{"formula": "amorphous SiO2 film surface with an areal OH density of 4.1/nm²", "case": "reaction O-H* + Hf(NMe2)4 → O-Hf(NMe2)3* + HNMe2 (Hf(NMe2)4 = tetrakis(dimethylamido)hafnium) at a full inhibitor layer of trimethoxy(phenyl)silane (bound by SiPh(OMe)3 + H* → SiC8H11O2* + CH4O; 2.1 per nm²), 1.45 nm² surface unit cell", "xc": "HSE06-D3(BJ)//r2SCAN+rVV10", "remark": "not checked against measurements; one patch of a glass that a learned potential made; the slab has a lower form; the top may be a constrained point on the way into the layer", "transition-state energy (relative to the separated reactants) [eV]": -0.03, "activation barrier (from the adsorbed state) [eV]": 0.88}